First-principles data

At the hybrid DFT (HSE06) level, the chlorine-phosphorus pair (Cl_{C}–P_{C}) in 4H-SiC (No. 186) (charge-state-specific ground-state geometry) (remark: not checked against measurements) shows a transition level above the valence band top at a hydrostatic volume change of -1.5% (0/-1) of 3.071 eV, a transition level above the valence band top at a hydrostatic volume change of +1.5% (0/-1) of 3.024 eV, a transition level above the valence band top at +2% biaxial strain in the (001) plane (0/-1) of 2.881 eV, a transition level above the valence band top at -1% strain under uniaxial stress along [100] in the most favourable orientation (0/-1) of 3.002 eV and a transition level above the valence band top at +1% strain under uniaxial stress along [100] in the most favourable orientation (0/-1) of 3.004 eV.
At the hybrid DFT (HSE06) level, the lanthanum-hydrogen pair (La_{Al}–H_{i}) in corundum (Al2O3) (charge-state-specific ground-state geometry) (remark: not checked against measurements) shows a transition level above the valence band top at a hydrostatic volume change of -1.5% (+1/-1) of 5.686 eV, a transition level above the valence band top at a hydrostatic volume change of +1.5% (+1/-1) of 5.620 eV, a transition level above the valence band top at -2% biaxial strain in the (001) plane (+1/-1) of 5.804 eV, a transition level above the valence band top at +2% biaxial strain in the (001) plane (+1/-1) of 5.279 eV, a transition level above the valence band top at -1% strain under uniaxial stress along [100] in the most favourable orientation (+1/-1) of 5.654 eV and a transition level above the valence band top at +1% strain under uniaxial stress along [100] in the most favourable orientation (+1/-1) of 5.553 eV.